DFT results

With DD-RSH-CAM, we obtain for K on the Zr site in ordered Hf0.5Zr0.5O2 in P-1 (ordered alloy) (remark: a charge may not be stable) a zero-phonon transition energy for electron capture by the q = -2 defect of 4.14 eV, a Franck–Condon relaxation energy on electron trapping by the -2 charge state of 1.65 eV, a ⟨ħω⟩ (e⁻ capture, initial q = -2) of 65 meV, a lower bound to the Huang-Rhys S factor for electron capture at a centre in charge state -2 of 25.5, a classical barrier for nonradiative electron capture in the -2 charge state of 0.94 eV and a PL peak position for radiative electron capture by the -2 charge state of 2.49 eV.